| Formula | Space group | Case | Functional | Remark | Result |
|---|---|---|---|---|---|
| NiCo2Mn | Pmm2 | neutral point defect V_Co (next to 6 Co, 4 Mn and 2 Ni), 32-atom cell | GGA-PBE | - | average displacement of first-nearest-neighbor atoms away from the defect site -0.030 Å; maximum displacement of a host atom from its unrelaxed position 0.062 Å |
| CuHFCl | R3m | - | PBE+D3(BJ) | - | unit-cell parameter a 3.853 Å; unit-cell edge length c 16.27 Å; calculated density 2.834 g/cm3; average nearest-neighbor distance 1.550 Å; average layer-to-layer distance 5.422 Å |
| Si5C | C2/m | - | GGA-PBE | - | average DOS within approximately ±0.4 eV of the Fermi level 0.106 states/eV per atom |
| ordered InSe0.5S0.5 | R3m | two-dimensional (2D) nanosheet, 2 layers | PBE+D3(BJ) | doubtful | E_vac − E_CBM 4.52 eV |